Relaxed structures from a DFT study of a recoiling Al atom in AlF3; α-AlF3 structure, bonded to 6 F, 176-atom cell at 0 K, 24° from pointing at a bonded neighbour, on a line that passes 0.8 Å from the F atom 1.6 Å ahead

They can include metastable forms, forms that only their symmetry keeps from distorting, and reference structures, such as a clean host or a free molecule. Many lattices were held, and may come from another functional. Learned potentials proposed many of the starting structures, and made any amorphous part.

A supercell after a recoil (44 Al and 132 F atoms), relaxed in r2SCAN:
176
Lattice="-7.2661 9.7886 4.1584 -4.8441 -11.1869 4.1584 2.422 4.1951 12.4751" pbc="T T T"
F -1.053 -0.866 0.942
Al -2.481 -1.179 1.956
F -1.498 -2.292 2.986
F -3.926 -1.521 2.961
F -3.949 1.934 3.042
F -1.53 2.723 3.017
F -2.069 0.201 3.051
F -4.475 4.388 3.144
Al -4.89 -2.603 3.993
Al -4.721 5.914 3.971
Al -2.48 1.639 4.061
F -5.841 -3.686 5.036
F -3.433 -2.942 4.974
F -3.497 -7.961 5.08
F -5.915 -7.126 5.057
F -2.956 -5.474 5.096
F -0.505 -1.256 5.078
F -5.345 -1.189 5.056
F -3.526 0.632 5.119
F -1.057 1.258 5.083
F -7.864 2.976 5.11
F -2.89 3.059 5.105
F -3.402 5.515 5.063
F -5.352 7.074 5.121
F -5.329 -9.616 5.17
F -6.001 1.273 5.189
F -5.68 4.219 5.786
Al -7.249 -3.996 6.049
Al -2.472 -4.032 6.058
Al -4.922 0.183 6.113
Al -0.058 0.16 6.113
Al -2.246 4.497 6.055
Al -4.926 -8.164 6.16
Al -7.507 4.291 6.235
F -6.334 -5.16 7
F -1.888 -2.611 6.956
F -3.871 -0.864 7.044
F 0.541 1.602 7.014
F -4.42 -6.748 7.097
F -3.901 -4.263 7.055
F -8.692 -4.197 7.114
F -6.825 -2.575 7.125
F -8.811 -0.865 7.113
F -1.48 -0.138 7.145
F -9.347 1.608 7.112
F -1.323 3.323 7.052
F -6.359 8.206 7.124
F -3.984 -9.285 7.221
F -4.587 1.791 7.168
F -8.968 4.115 7.174
F -3.588 4.174 7.213
F -6.925 5.697 7.178
F -3.96 7.432 7.162
F -6.252 -0.2 7.319
F -6.791 3.083 7.427
Al -5.103 3.456 7.437
Al -2.452 -1.38 8.115
Al -7.468 -1.273 8.1
Al 0.13 3.015 8.051
Al -4.874 -5.263 8.183
Al -9.847 2.929 8.211
Al -7.345 7.158 8.189
F -5.588 -4.023 9.045
F -3.352 -2.448 9.012
F -0.838 1.789 8.954
F -5.226 4.258 9.015
F -5.77 -6.55 9.109
F -3.385 -5.682 9.141
F -3.048 0.052 9.091
F 1.513 2.657 9.142
F -0.468 4.363 9.141
F -8.316 6 9.14
F -8.308 -2.376 9.182
F -10.71 -1.598 9.216
F -0.984 -1.495 9.183
F -8.343 2.504 9.207
F -3.428 6.075 9.171
F -5.882 6.795 9.178
F -5.912 10.193 9.186
F -7.66 0 9.327
F -5.706 1.478 9.46
F -3.116 2.292 9.648
Al -4.171 0.897 10.055
Al -4.829 5.776 10.202
Al -9.73 -2.647 10.308
Al -7.418 1.491 10.352
Al -1.486 2.176 10.498
F -4.561 -0.571 10.968
F -0.138 2.925 11.08
F -6.732 -5.298 11.241
F -1.538 -2.931 11.249
F -1.421 0.589 11.248
F -6.878 2.957 11.202
F -8.74 4.67 11.25
F -6.294 5.374 11.18
F -3.823 -7.022 11.256
F -9.33 -1.215 11.286
F -8.894 1.26 11.279
F -3.914 4.712 11.307
F -1.502 5.346 11.289
F -4.476 7.167 11.317
F -6.354 8.864 11.332
F -3.993 -3.898 11.352
F -6.555 -2.618 11.404
F 1.002 4.893 11.379
F -3.979 9.689 11.376
F -6.613 0.511 11.603
F -4.339 1.6 11.632
F -2.358 2.902 11.769
Al -2.601 -4.024 12.241
Al -7.225 -3.88 12.278
Al -7.309 4.369 12.278
Al -0.02 0.129 12.388
Al -9.801 0.16 12.379
Al -4.927 8.557 12.38
Al -5.107 0.204 12.549
Al -2.541 4.478 12.483
F -3.544 -0.146 13.334
F -8.26 3.242 13.296
F -7.737 5.776 13.301
F -3.416 -5.139 13.449
F -5.897 -4.316 13.418
F -2.96 -2.604 13.362
F -1.083 -0.887 13.387
F -8.363 -0.17 13.41
F -10.185 1.577 13.402
F -0.442 1.564 13.395
F -5.912 4.041 13.362
F -2.982 5.895 13.418
F -5.874 7.476 13.441
F -5.337 9.967 13.42
F -7.887 -2.675 13.518
F -5.923 -1.012 13.485
F -1.073 4.158 13.482
F -1.069 7.548 13.488
F -3.485 8.311 13.464
F -3.555 3.465 13.588
F -5.505 1.531 13.669
Al -4.892 -5.402 14.403
Al -2.551 -1.245 14.404
Al -9.686 3.043 14.358
Al -7.383 7.152 14.406
Al -4.857 11.361 14.442
Al -7.405 -1.264 14.479
Al -4.979 3.022 14.524
Al -2.508 7.232 14.501
F -2.092 0.19 15.401
F -8.743 1.889 15.441
F -9.166 4.367 15.422
F -4.554 -3.983 15.483
F -1.596 -2.325 15.494
F -3.985 -1.508 15.454
F -6.913 0.179 15.485
F -3.947 1.934 15.52
F -6.377 6.071 15.461
F -6.93 8.507 15.52
F -3.802 10.271 15.53
F -6.151 10.818 15.529
F -4.494 12.771 15.488
F -6.432 -2.318 15.557
F -6.399 2.777 15.566
F -4.5 4.414 15.556
F -3.94 6.903 15.566
Al -2.486 -6.779 16.543
Al -4.944 -2.602 16.52
Al -7.347 1.587 16.518
Al -4.982 5.791 16.535
F -5.392 -1.167 17.512
F -5.851 1.315 17.524
F -8.37 5.498 17.505
F -8.24 0.465 17.609
F -7.847 2.957 17.59
F -5.957 4.696 17.564
F -5.824 9.599 17.578
Al -7.437 4.421 18.532
F -8.739 4.093 19.69
